Simulation summary

Q: What does r2SCAN+rVV10 give for monoclinic HgBiI (C2/m, monoclinic)?
A: The distance to the convex hull is 22 meV/atom, the energy of cohesion is 1.79 eV atom⁻¹, the density is 8.29 g/cm^3 and the energy of formation including the spin-orbit interaction is -0.189 eV atom⁻¹.

Task: estimate the r²SCAN result for hexagonal Zn3Au2PtHf3 (P-62m, hexagonal).
Answer: interband contribution to ε2 at 3 eV 10 and interband contribution to ε2 at 5 eV 9.4

Task: estimate the r2SCAN+rVV10 result for monoclinic Bi4Mg2YBa2 (C2/m, monoclinic).
Answer: average interband ε₂ between 800 and 2500 nm 3.3

Task: estimate the r²SCAN result for tetragonal GaIr4La2Sb3 (P-4m2, tetragonal).
Answer: Ga NQCC (absolute value) 18.6 MHz and maximum gallium nuclear quadrupole resonance (NQR) frequency 9.32 MHz